Relaxed structures from a DFT study of interstitial Ar in MgZnSe2 (P-4m2)

They can include metastable forms and reference structures, such as a clean host or a free molecule. Learned potentials proposed many of the starting structures, and made any amorphous part.

A periodic cell (ArMg24Se48Zn24), relaxed in r2SCAN+rVV10:
97
Lattice="0 8.1612 11.6317 8.1612 -12.2419 0 8.1612 12.2419 0" pbc="T T T"
Mg 4.07 -4.111 0.002
Mg 8.132 -4.069 0.001
Mg 4.03 0.015 0.025
Mg 8.125 0.01 0.015
Mg 12.222 0.087 0.023
Mg 12.475 3.863 0.025
Mg 4.084 4.119 0.018
Se 14.871 2.228 0.673
Se 8.137 -6.147 1.491
Se 4.076 -2.037 1.527
Se 8.132 -2.03 1.536
Se 12.228 -1.996 1.518
Se 8.087 2.067 1.506
Se 12.258 6.035 1.463
Se 4.095 6.171 1.503
Se 8.147 6.156 1.487
Se 8.134 10.317 1.494
Se 4.285 2.078 1.572
Ar 1.202 1.329 1.718
Se 11.808 1.995 1.65
Zn 10.203 -6.08 2.82
Zn 10.209 6.099 2.836
Zn 6.091 -6.139 2.885
Zn 6.106 -2.025 2.937
Zn 10.186 -2.019 2.897
Zn 13.946 2.054 2.877
Zn 6.135 6.16 2.893
Zn 6.106 10.236 2.892
Zn 10.196 10.21 2.883
Zn 6.235 2.079 3.016
Zn 9.926 2.014 3.07
Zn 2.883 2.03 3.534
Se 10.164 8.157 4.226
Se 6.094 -4.094 4.274
Se 10.18 -4.085 4.259
Se 6.131 0.011 4.347
Se 14.298 0.045 4.27
Se 2.023 4.13 4.283
Se 10.114 4.124 4.301
Se 14.252 4.059 4.275
Se 6.087 4.151 4.33
Se 6.099 8.198 4.279
Se 10.15 -0.051 4.372
Se 2.164 -0.08 4.469
Mg 8.14 -4.095 5.79
Mg 12.251 0.009 5.805
Mg 12.182 4.028 5.76
Mg 16.282 4.028 5.811
Mg 4.038 4.271 5.846
Mg 12.19 8.131 5.763
Mg 4.051 8.218 5.797
Mg 8.147 8.199 5.796
Mg 8.155 12.282 5.837
Mg 8.147 -0.012 5.903
Mg 8.127 4.187 5.851
Mg 4.185 -0.042 5.991
Se 3.994 2.163 7.238
Se 12.121 6.066 7.247
Se 8.141 -6.151 7.293
Se 12.227 2.032 7.343
Se 8.191 2.112 7.298
Se 12.185 10.113 7.347
Se 8.136 10.229 7.335
Se 8.148 -2.086 7.356
Se 4.03 6.242 7.4
Se 8.108 6.204 7.373
Se 4.049 10.23 7.35
Se 8.157 14.283 7.38
Zn 6.072 2.231 8.54
Zn 14.183 6.021 8.556
Zn 6.078 -2.059 8.693
Zn 10.175 -2.043 8.745
Zn 10.194 2.046 8.738
Zn 10.163 6.149 8.736
Zn 6.096 10.231 8.708
Zn 6.096 14.274 8.737
Zn 1.969 6.159 8.756
Zn 6.084 6.211 8.762
Zn 10.159 10.221 8.753
Zn 10.211 14.272 8.761
Se 6.018 0.176 9.764
Se 14.073 8.029 9.886
Se 10.18 -0.004 10.139
Se 2.022 4.102 10.114
Se 6.098 4.144 10.087
Se 10.174 4.095 10.107
Se 14.261 4.086 10.077
Se 6.068 8.229 10.14
Se 10.158 8.172 10.122
Se 6.121 12.246 10.117
Se 10.297 12.241 10.143
Se 1.93 8.19 10.169
Mg 7.966 0.118 11.407
Mg 16.001 8.214 11.461
Mg 12.227 4.141 11.607
Mg 8.208 12.265 11.604
Mg 8.132 16.39 11.627

A periodic cell (ArMg24Se48Zn24, charge +2), relaxed in r2SCAN+rVV10:
97
Lattice="0 8.1612 11.6317 8.1612 -12.2419 0 8.1612 12.2419 0" pbc="T T T"
Mg 12.288 -0.011 0.042
Mg 16.273 -0.01 0.044
Se 3.954 6.079 1.348
Se 8.284 6.086 1.351
Se 8.16 -6.161 1.53
Se 4.067 -2.091 1.502
Se 8.172 -2.085 1.501
Se 12.226 -2.113 1.512
Se 4.058 2.003 1.488
Se 8.182 2.003 1.492
Se 12.237 6.078 1.53
Se 8.183 10.134 1.516
Se 8.154 -10.211 1.556
Se 12.247 2.029 1.554
Zn 6.119 6.012 2.24
Zn 6.119 1.169 2.376
Zn 6.12 -2.299 2.848
Zn 6.122 10.247 2.76
Zn 6.117 -6.247 2.892
Zn 10.172 -6.139 2.916
Zn 10.186 -2.076 2.908
Zn 2.028 1.975 2.929
Zn 10.214 1.978 2.931
Zn 14.28 1.968 2.933
Zn 10.227 6.101 2.924
Zn 10.222 10.161 2.921
Se 6.126 -4.237 4.289
Se 10.228 -4.11 4.292
Se 6.125 -0.287 4.265
Se 2.036 -0.043 4.291
Se 10.207 -0.043 4.287
Se 14.278 3.996 4.309
Se 2.1 4.063 4.267
Se 10.128 4.061 4.272
Se 10.176 8.127 4.3
Se 6.121 12.126 4.306
Ar 6.107 2.992 4.451
Se 6.11 5.908 4.615
Se 6.124 8.312 4.661
Mg 8.159 -4.081 5.799
Mg 4.073 0.001 5.805
Mg 8.174 0.012 5.804
Mg 12.235 -0.008 5.826
Mg 0.016 4.087 5.791
Mg 12.21 4.082 5.792
Mg 12.249 8.157 5.797
Mg 8.168 12.242 5.824
Mg 3.901 4.35 5.999
Mg 8.292 4.372 5.966
Mg 3.928 8.225 6.01
Mg 8.319 8.239 6.017
Se 8.121 2.138 7.237
Se 8.161 -6.121 7.319
Se 8.14 -2.031 7.307
Se 12.223 2.048 7.309
Se 4.111 2.12 7.254
Se 12.241 6.12 7.319
Se 12.266 10.203 7.314
Se 8.181 14.295 7.31
Se 4.053 10.275 7.436
Se 8.195 10.289 7.44
Se 4.035 6.25 7.578
Se 8.205 6.261 7.568
Zn 6.124 -2.047 8.716
Zn 10.132 -2.018 8.736
Zn 6.126 2.062 8.695
Zn 10.166 2.05 8.653
Zn 14.28 6.142 8.688
Zn 10.277 10.217 8.741
Zn 6.121 14.307 8.654
Zn 10.229 14.283 8.669
Zn 1.93 6.152 8.82
Zn 10.304 6.151 8.807
Zn 6.123 10.207 8.759
Zn 6.124 6.158 8.879
Se 14.281 4.09 10.045
Se 6.121 0.013 10.063
Se 10.124 0.031 10.061
Se 2.057 4.062 10.07
Se 6.122 4.059 10.122
Se 10.18 4.062 10.065
Se 1.951 8.204 10.141
Se 10.289 8.196 10.136
Se 14.28 8.158 10.101
Se 6.121 12.283 10.074
Se 10.27 12.26 10.071
Se 6.12 8.215 10.203
Mg 12.232 4.082 11.516
Mg 4.043 12.167 11.493
Mg 8.193 12.169 11.501
Mg 8.168 16.328 11.521
Mg 8.128 -0.022 11.627
Mg 4.071 4.026 11.621
Mg 8.171 4.03 11.623
Mg 3.996 8.102 11.593
Mg 8.245 8.106 11.592
Mg 12.272 12.219 11.623

A periodic cell (ArMg24Se48Zn24, charge -1, atomic moments summing to 0.5 μB), relaxed in r2SCAN+rVV10:
97
Lattice="0 8.1612 11.6317 8.1612 -12.2419 0 8.1612 12.2419 0" pbc="T T T"
Mg 8.156 -8.177 0.011
Mg 4.05 -4.095 -0.001
Mg 4.021 -0.008 0.048
Mg 16.202 0.014 0.005
Mg 12.222 4.008 0.016
Mg 4.068 4.099 0.013
Mg 11.929 0.248 0.052
Se 9.503 1.806 0.748
Se 8.212 -10.205 1.543
Se 8.154 -6.119 1.506
Se 4.035 -2.063 1.538
Se 8.148 -2.05 1.493
Se 12.186 -1.924 1.478
Se 3.823 2.047 1.496
Se 8.159 6.047 1.465
Se 12.22 6.098 1.512
Se 4.053 6.17 1.509
Se 8.114 10.196 1.51
Se 12.608 2.112 1.67
Ar 6.84 2.827 1.773
Zn 6.108 -6.122 2.884
Zn 10.178 -6.089 2.917
Zn 6.103 -2.044 2.879
Zn 10.185 -2.014 2.889
Zn 10.475 2.003 2.919
Zn 10.173 6.093 2.884
Zn 6.114 6.195 2.881
Zn 10.139 10.185 2.908
Zn 6.061 10.287 2.881
Zn 1.956 2.034 3.045
Zn 14.522 2.074 3.056
Zn 4.858 2.125 3.78
Se 6.162 -0.007 4.221
Se 6.121 -4.083 4.256
Se 10.184 -4.048 4.288
Se 10.203 0 4.315
Se 10.13 4.039 4.267
Se 1.946 4.143 4.333
Se 14.304 4.138 4.34
Se 10.166 8.13 4.275
Se 6.089 8.24 4.252
Se 10.155 12.182 4.34
Se 5.979 4.309 4.431
Se 6.138 12.246 4.361
Mg 8.137 -4.054 5.812
Mg 8.133 -0.006 5.8
Mg 12.232 -0.035 5.837
Mg 4.121 0.064 5.766
Mg 8.079 4.047 5.788
Mg 12.205 4.009 5.752
Mg 8.12 8.149 5.794
Mg 4.071 8.162 5.808
Mg 12.233 8.157 5.766
Mg 3.96 4.15 5.9
Mg 16.274 4.169 5.908
Mg 8.152 12.224 5.889
Se 12.288 6.062 7.217
Se 12.281 10.22 7.249
Se 8.152 -2.029 7.348
Se 8.134 2.027 7.328
Se 12.231 2.014 7.34
Se 4.115 2.085 7.348
Se 8.09 6.084 7.29
Se 8.134 14.316 7.347
Se 8.118 -6.036 7.407
Se 4.02 6.189 7.417
Se 4.064 10.18 7.371
Se 8.123 10.164 7.353
Zn 10.22 5.979 8.509
Zn 10.238 10.165 8.628
Zn 6.099 -2.058 8.72
Zn 10.182 -2.039 8.747
Zn 6.114 2.037 8.749
Zn 10.175 2.002 8.698
Zn 6.095 6.131 8.75
Zn 6.098 14.273 8.748
Zn 10.223 14.36 8.661
Zn 1.99 6.195 8.789
Zn 14.208 6.183 8.758
Zn 6.101 10.203 8.756
Se 10.244 7.996 9.791
Se 10.331 12.295 9.91
Se 10.187 4.051 10.05
Se 6.126 -0.008 10.108
Se 10.196 0.005 10.105
Se 2.009 4.116 10.108
Se 6.106 4.088 10.12
Se 14.238 4.098 10.099
Se 6.168 12.232 10.149
Se 1.969 8.201 10.168
Se 6.083 8.169 10.162
Se 14.113 8.197 10.166
Mg 8.282 8.017 11.433
Mg 8.386 12.134 11.513
Mg 8.166 4.071 11.604
Mg 12.196 4.156 11.623
Mg 8.121 16.302 11.624

A periodic cell (ArMg24Se48Zn24), relaxed in r2SCAN+rVV10:
97
Lattice="0 8.1612 11.6317 8.1612 -12.2419 0 8.1612 12.2419 0" pbc="T T T"
Mg 8.138 -8.178 0.013
Mg 8.131 -4.065 0.007
Mg 8.193 4.063 0.013
Mg 12.246 4.082 0.009
Mg 8.19 8.178 0.007
Mg 12.24 -3.985 0.068
Mg 4.085 3.987 0.074
Se 8.156 -10.212 1.539
Se 8.182 -6.119 1.523
Se 4.082 -2.054 1.518
Se 8.156 -2.032 1.532
Se 8.172 2.028 1.539
Se 12.245 2.049 1.539
Se 8.146 6.123 1.521
Se 12.244 6.12 1.522
Se 8.169 10.211 1.532
Se 12.245 -1.974 1.565
Se 4.084 1.972 1.564
Se 4.081 6.125 1.701
Zn 6.13 -6.12 2.889
Zn 6.116 -2.045 2.901
Zn 10.185 -2.032 2.921
Zn 2.027 2.027 2.923
Zn 6.141 2.027 2.924
Zn 10.206 2.039 2.92
Zn 14.283 2.039 2.919
Zn 10.196 6.124 2.888
Zn 6.142 10.21 2.923
Zn 10.209 10.197 2.901
Zn 10.181 -6.116 2.975
Zn 6.145 6.124 2.97
Se 6.111 -4.086 4.274
Se 10.193 -4.054 4.312
Se 2.052 -0.017 4.287
Se 6.114 -0.017 4.288
Se 10.199 0.002 4.296
Se 14.29 0.002 4.297
Se 2.033 4.059 4.304
Se 6.133 4.059 4.304
Se 10.202 4.093 4.277
Se 14.285 4.092 4.279
Se 6.134 8.184 4.309
Se 10.213 8.156 4.275
Mg 8.154 -8.143 5.803
Mg 8.142 -4.072 5.797
Mg 4.082 -0.005 5.815
Mg 8.153 -0.027 5.796
Mg 12.244 -0.022 5.805
Mg 4.082 4.077 5.808
Mg 8.171 4.097 5.803
Mg 12.242 4.109 5.794
Mg 4.083 8.164 5.816
Mg 8.181 8.169 5.798
Mg 12.243 8.162 5.811
Mg 8.174 12.217 5.797
Se 8.179 -6.104 7.314
Se 8.143 -2.053 7.324
Se 4.086 2.037 7.331
Se 8.078 2.034 7.288
Se 12.245 2.045 7.261
Se 4.082 6.114 7.326
Se 8.147 6.137 7.315
Se 12.243 6.135 7.347
Se 8.189 10.191 7.324
Se 12.245 10.203 7.335
Se 8.251 14.278 7.29
Se 4.085 10.192 7.352
Zn 10.072 2.037 8.631
Zn 6.258 14.285 8.633
Zn 10.18 -2.1 8.7
Zn 6.119 -2.018 8.716
Zn 6.091 2.038 8.74
Zn 2.045 6.101 8.707
Zn 6.119 6.103 8.707
Zn 10.175 6.184 8.7
Zn 14.312 6.188 8.699
Zn 6.153 10.144 8.7
Zn 10.21 10.222 8.717
Zn 10.242 14.28 8.741
Se 10.121 -0.099 10.083
Se 6.11 0.007 10.11
Se 2.055 4.074 10.101
Se 6.107 4.076 10.1
Se 10.115 4.179 10.078
Se 14.372 4.185 10.076
Se 2.039 8.123 10.098
Se 6.127 8.124 10.1
Se 10.2 8.199 10.105
Se 14.286 8.201 10.105
Se 6.21 12.142 10.083
Se 10.223 12.249 10.11
Ar 12.247 2.043 10.335
Mg 4.08 4.071 11.629
Mg 4.082 8.132 11.613
Mg 0.003 8.163 11.627
Mg 8.161 8.161 11.629
Mg 12.243 8.193 11.622

A periodic cell (ArMg12Se24Zn12), relaxed in r2SCAN+rVV10 with forces of up to 0.17 eV/Å left:
49
Lattice="-4.0806 -8.1612 -5.8158 4.0806 -8.1612 5.8158 -8.1612 4.0806 5.8158" pbc="T T T"
Zn -6.076 -6.093 -2.895
Se -2.09 -4.172 -1.568
Se -1.998 -12.231 -1.534
Se -6.1 -8.115 -1.517
Se -2 -8.142 -1.525
Se -6.102 -4.053 -1.545
Mg -4.052 -12.206 -0.054
Mg -8.139 -8.156 -0.009
Mg -4.047 -8.117 -0.029
Mg -4.07 -4.091 -0.017
Mg -8.128 -4.047 -0.025
Mg 0.011 -16.231 0.05
Se 0.03 -14.231 1.534
Se -4.069 -10.169 1.461
Se -0.067 -10.194 1.455
Se -8.178 -6.095 1.486
Se -4.08 -6.106 1.519
Se -8.114 -2.02 1.496
Se -4.009 -2.044 1.487
Se -0.015 -6.146 1.556
Se 0.02 -2.037 1.664
Zn 1.911 -10.205 2.83
Zn -6.097 -10.122 2.837
Zn -2.074 -10.191 2.884
Zn -10.163 -6.099 2.945
Zn -6.14 -6.103 2.858
Zn -2.066 -6.108 2.921
Zn -10.15 -2.081 2.864
Zn -6.049 -2.073 2.852
Zn -2.026 -2.014 2.962
Se -6.036 -12.102 4.238
Se -6.118 -8.12 4.243
Se -6.126 -4.086 4.242
Se -6.012 -0.072 4.22
Se -2.049 -8.166 4.268
Se 1.98 -8.086 4.257
Se -2.044 -4.076 4.298
Ar -8.109 2.047 4.491
Mg -8.127 -8.165 5.778
Mg -4.089 -8.161 5.768
Mg -0.019 -8.165 5.792
Mg -8.131 -4.05 5.795
Mg -4.106 -4.048 5.77
Mg -8.115 -0.089 5.839
Se -4.085 -6.102 7.239
Se 0.105 -6.098 7.271
Se -4.08 -2.031 7.32
Zn -1.913 -6.008 8.546
Zn -6.112 -1.995 8.706

A periodic cell (ArMg24Se48Zn24), relaxed in r2SCAN+rVV10:
97
Lattice="0 8.1612 11.6317 8.1612 -12.2419 0 8.1612 12.2419 0" pbc="T T T"
Se 8.158 2.05 1.439
Se 8.16 -10.209 1.511
Se 8.162 -6.134 1.505
Se 4.062 -2.054 1.505
Se 8.166 -2.053 1.534
Se 12.267 -2.059 1.501
Se 3.994 2.029 1.471
Se 12.327 2.034 1.463
Se 4.067 6.13 1.497
Se 8.159 6.13 1.53
Se 12.257 6.138 1.492
Se 8.163 10.199 1.514
Zn 5.979 2.035 2.825
Zn 10.326 2.069 2.79
Zn 6.124 -6.145 2.885
Zn 10.198 -6.147 2.887
Zn 6.098 -2.102 2.881
Zn 10.235 -2.098 2.887
Zn 2.004 2.034 2.922
Zn 14.313 2.032 2.917
Zn 6.093 6.175 2.885
Zn 10.229 6.19 2.88
Zn 6.126 10.216 2.895
Zn 10.198 10.224 2.894
Se 6.118 -4.122 4.277
Se 10.206 -4.125 4.275
Se 6.04 -0.099 4.264
Se 10.292 -0.099 4.255
Se 2.028 0.004 4.291
Se 14.302 0.001 4.287
Se 2.022 4.07 4.282
Se 14.292 4.069 4.276
Se 6.033 4.171 4.264
Se 10.285 4.184 4.253
Se 6.118 8.194 4.285
Se 10.204 8.201 4.284
Ar 8.172 2.036 4.511
Mg 8.163 -4.116 5.791
Mg 4.056 -0.022 5.826
Mg 12.268 -0.023 5.814
Mg 4.045 4.095 5.821
Mg 12.266 4.094 5.813
Mg 16.315 4.067 5.808
Mg 4.077 8.157 5.806
Mg 8.16 8.188 5.802
Mg 12.243 8.157 5.807
Mg 8.162 12.238 5.819
Mg 8.178 -0.102 5.875
Mg 8.156 4.171 5.885
Se 8.161 -6.139 7.329
Se 4.098 2.04 7.331
Se 12.221 2.037 7.322
Se 4.075 6.127 7.344
Se 12.246 6.124 7.342
Se 4.09 10.186 7.345
Se 8.161 10.206 7.349
Se 12.235 10.184 7.349
Se 8.16 14.276 7.333
Se 8.165 -2.113 7.372
Se 8.164 6.184 7.379
Se 8.167 2.038 7.506
Zn 6.107 -2.055 8.73
Zn 10.222 -2.057 8.732
Zn 2.034 6.114 8.712
Zn 6.104 6.127 8.735
Zn 10.222 6.123 8.739
Zn 14.287 6.114 8.711
Zn 6.122 10.199 8.727
Zn 10.2 10.197 8.729
Zn 6.107 14.283 8.692
Zn 10.21 14.282 8.698
Zn 6.104 2.042 8.773
Zn 10.227 2.04 8.778
Se 6.113 -0.022 10.111
Se 10.214 -0.025 10.114
Se 2.029 4.073 10.085
Se 6.112 4.1 10.118
Se 10.214 4.097 10.123
Se 14.292 4.071 10.083
Se 2.033 8.143 10.101
Se 14.29 8.143 10.098
Se 6.119 8.163 10.108
Se 10.204 8.16 10.109
Se 6.115 12.253 10.084
Se 10.201 12.251 10.088
Mg 8.162 -0.009 11.616
Mg 4.062 4.089 11.606
Mg 8.161 4.079 11.628
Mg 12.262 4.08 11.609
Mg 4.073 8.131 11.608
Mg 8.162 8.138 11.621
Mg 12.249 8.13 11.608
Mg 4.089 12.252 11.616
Mg 8.155 12.271 11.6
Mg 12.235 12.261 11.608
Mg 8.158 16.319 11.622
Mg 8.16 20.395 11.625

A periodic cell (ArMg24Se48Zn24), relaxed in r2SCAN+rVV10:
97
Lattice="0 8.1612 11.6317 8.1612 -12.2419 0 8.1612 12.2419 0" pbc="T T T"
Mg 4.03 -0.018 0.028
Mg 16.222 0.003 0.003
Mg 12.016 0.152 0.01
Mg 12.172 3.95 0.012
Se 9.526 1.915 0.661
Se 8.177 -10.187 1.495
Se 8.142 -6.103 1.492
Se 4.016 -2.075 1.511
Se 8.141 -2.003 1.494
Se 12.189 -1.98 1.474
Se 8.141 6.05 1.459
Se 4.035 6.136 1.5
Se 12.197 6.059 1.487
Se 8.124 10.192 1.509
Se 3.812 2.033 1.56
Se 12.61 2.04 1.635
Ar 6.886 2.869 1.7
Zn 6.074 -2.048 2.826
Zn 6.093 -6.122 2.853
Zn 10.159 -6.113 2.899
Zn 10.189 -2.035 2.883
Zn 10.462 1.995 2.859
Zn 6.077 6.144 2.853
Zn 10.163 6.08 2.872
Zn 6.066 10.224 2.871
Zn 10.139 10.184 2.914
Zn 1.861 2.041 3.017
Zn 14.492 2.046 3.054
Zn 5.22 2.091 3.508
Se 6.113 -4.068 4.229
Se 10.117 4.014 4.234
Se 6.095 8.17 4.247
Se 10.182 -4.072 4.277
Se 6.077 -0.006 4.285
Se 10.191 -0.003 4.274
Se 1.959 4.123 4.334
Se 14.292 4.128 4.305
Se 10.166 8.119 4.263
Se 6.155 12.206 4.336
Se 10.173 12.215 4.337
Se 5.925 4.211 4.445
Mg 12.196 3.991 5.72
Mg 8.133 -4.064 5.785
Mg 8.156 0.02 5.803
Mg 12.235 -0.016 5.804
Mg 8.089 4.01 5.791
Mg 8.13 8.138 5.793
Mg 12.235 8.102 5.751
Mg 4.063 8.192 5.797
Mg 4.051 -0.074 5.867
Mg 16.254 4.16 5.877
Mg 8.151 12.213 5.887
Mg 3.911 4.231 5.958
Se 4.126 2.074 7.244
Se 12.292 6.027 7.208
Se 8.145 -2.032 7.314
Se 8.14 2.019 7.349
Se 12.234 2.014 7.328
Se 8.087 6.066 7.272
Se 12.275 10.112 7.3
Se 8.117 14.319 7.32
Se 8.133 -6.047 7.381
Se 4.026 6.241 7.436
Se 4.074 10.208 7.35
Se 8.14 10.152 7.356
Zn 10.224 5.947 8.497
Zn 10.225 14.381 8.579
Zn 6.125 -2.078 8.729
Zn 10.177 -2.038 8.699
Zn 6.097 2.023 8.736
Zn 10.199 2.005 8.709
Zn 6.109 6.144 8.749
Zn 14.225 6.15 8.732
Zn 10.227 10.125 8.676
Zn 6.111 10.202 8.742
Zn 6.099 14.283 8.741
Zn 1.984 6.193 8.793
Se 10.256 7.944 9.814
Se 10.36 12.326 9.828
Se 6.083 -0.018 10.097
Se 10.19 -0.015 10.097
Se 10.172 4.043 10.058
Se 2.011 4.094 10.076
Se 6.091 4.078 10.098
Se 14.246 4.09 10.106
Se 14.161 8.158 10.137
Se 6.157 12.239 10.129
Se 1.978 8.219 10.155
Se 6.108 8.183 10.163
Mg 8.308 8.075 11.445
Mg 8.414 12.236 11.408
Mg 8.13 0.011 11.608
Mg 4.04 4.032 11.611
Mg 8.145 4.103 11.605
Mg 12.194 4.12 11.608
Mg 4.055 12.249 11.622
Mg 8.133 16.302 11.621

A periodic cell (ArMg24Se48Zn24, charge +2), relaxed in r2SCAN+rVV10:
97
Lattice="0 8.1612 11.6317 8.1612 -12.2419 0 8.1612 12.2419 0" pbc="T T T"
Mg 4.057 -4.092 0.046
Mg 8.184 -0.018 0.023
Mg 12.251 0.006 0.014
Mg 8.168 8.129 0
Mg 8.135 12.191 0.013
Mg 8.045 -4.014 0.09
Mg 8.274 4.028 0.058
Mg 7.403 -8.217 0.598
Se 4.046 2.158 1.358
Se 4.018 6.135 1.438
Se 4.106 -2.028 1.523
Se 12.245 -2.045 1.513
Se 8.18 6.089 1.511
Se 12.253 6.077 1.537
Se 8.198 10.158 1.514
Se 8.132 -6.076 1.595
Se 8.166 -2.01 1.602
Se 8.171 2.004 1.556
Se 12.241 2.042 1.551
Se 8.075 -10.348 1.681
Zn 6.066 2.058 2.824
Zn 6.092 6.095 2.793
Zn 6.143 10.143 2.846
Zn 10.213 -6.132 2.928
Zn 10.233 -2.053 2.929
Zn 6.111 -2.003 2.937
Zn 10.198 2.016 2.93
Zn 2.09 2.052 2.873
Zn 10.204 6.101 2.915
Zn 10.235 10.183 2.894
Zn 6.069 -6.094 2.996
Zn 14.187 1.922 3.049
Se 2.099 0 4.236
Se 6.028 4.089 4.192
Se 6.146 8.098 4.194
Se 6.092 -4.054 4.318
Se 10.209 -4.098 4.3
Se 10.232 -0.013 4.326
Se 6.129 0.051 4.271
Se 2.026 4.071 4.258
Se 10.156 4.057 4.309
Se 10.227 8.142 4.27
Se 6.145 12.112 4.322
Se 14.216 4.04 4.352
Mg 8.042 4.183 5.71
Mg 4.146 8.013 5.719
Mg 8.161 8.155 5.743
Mg 8.158 -8.133 5.79
Mg 8.141 -4.086 5.791
Mg 12.27 -0.181 5.791
Mg 4.102 -0.026 5.793
Mg 8.175 0.025 5.799
Mg 4.055 4.047 5.791
Mg 12.149 4.123 5.846
Mg 12.222 8.145 5.836
Mg 8.233 12.223 5.773
Se 7.932 2.141 7.237
Se 8.167 -6.114 7.334
Se 8.181 -2.029 7.342
Se 12.644 1.899 7.3
Se 4.079 2.013 7.307
Se 4.063 6.061 7.338
Se 8.123 6.152 7.311
Se 4.232 10.02 7.292
Se 8.243 10.177 7.279
Se 12.293 10.193 7.333
Se 8.322 14.29 7.257
Se 12.215 6.113 7.387
Zn 10.285 -2.663 8.292
Zn 6.122 -2.101 8.75
Zn 9.659 2.609 8.75
Zn 2.036 6.013 8.718
Zn 6.097 6.1 8.708
Zn 14.3 6.088 8.709
Zn 10.137 6.313 8.689
Zn 6.279 10.096 8.715
Zn 10.248 10.223 8.69
Zn 10.277 14.277 8.721
Zn 5.998 2.076 8.774
Zn 6.49 14.245 8.799
Se 11.213 0.822 8.869
Se 6.091 -0.015 10.103
Se 6.08 4.089 10.132
Se 2.049 8.052 10.129
Se 6.157 8.111 10.117
Se 14.287 8.118 10.108
Se 10.213 8.255 10.13
Se 6.348 12.159 10.052
Se 10.209 12.242 10.063
Se 6.136 16.285 10.091
Se 10.206 16.274 10.123
Se 10.091 4.375 10.211
Ar 9.564 -0.775 10.702
Mg 4.285 12.402 11.434
Mg 12.236 4.105 11.587
Mg 4.123 8.165 11.63
Mg 12.168 12.217 11.609

A periodic cell (ArMg12Se24Zn12, charge +2), relaxed in r2SCAN+rVV10 with forces of up to 0.16 eV/Å left:
49
Lattice="-4.0806 -8.1612 -5.8158 4.0806 -8.1612 5.8158 -8.1612 4.0806 5.8158" pbc="T T T"
Zn -2.308 -6.238 -3.016
Zn -6.149 -6.085 -2.833
Zn -1.95 -10.212 -2.617
Se -1.984 -4.187 -1.727
Se -2.129 -12.319 -1.517
Se -2.148 -8.135 -1.456
Se -5.995 -4.087 -1.404
Se -6.119 -8.006 -1.264
Mg -0.042 -12.307 -0.033
Mg -8.155 -4.155 -0.044
Mg -3.799 -4.175 -0.042
Mg -0.1 -8.215 0.093
Mg -4.045 -12.284 0.18
Mg -4.065 -8.095 0.228
Ar -5.246 -1.976 1.226
Se 0.086 -2.003 1.249
Se -2.309 -1.989 1.263
Se -0.196 -14.376 1.443
Se -8.468 -2.109 1.438
Se -0.056 -10.293 1.502
Se -0.084 -6.086 1.49
Se -4.014 -10.203 1.611
Se -8.324 -6.124 1.56
Se -4.113 -5.993 1.672
Zn -6.107 -10.213 2.876
Zn -6.256 -6.156 2.91
Zn -1.985 -10.227 2.996
Zn -2.038 -6.138 2.967
Zn -7.029 -2.117 3.341
Zn -2.114 -2 3.633
Se 2.118 -8.167 4.013
Se -6.04 -12.298 4.17
Se -6.128 -0.082 4.213
Se -6.165 -8.19 4.258
Se -1.931 -8.165 4.349
Se -6.239 -4.124 4.33
Se -2.023 -4.176 4.497
Mg -4.095 -8.2 5.73
Mg 0.281 -8.011 5.669
Mg -8.189 -0.062 5.693
Mg -4.169 -4.099 5.861
Mg -4.192 -0.01 5.88
Se -4.105 -6.197 7.258
Se -4.069 -2.047 7.318
Se 0.007 -6.233 7.422
Zn -6.143 -6.198 8.583
Zn -2.121 -6.18 8.642
Zn -6.15 -2.002 8.577
Mg -4.046 -3.998 11.367
